Simulation summary

According to DFT-r2SCAN, the (001) surface of Ti3NiSi3 in C2/m (no spin) has an E$_{vac}$ − E$_F$ of 4.20 eV.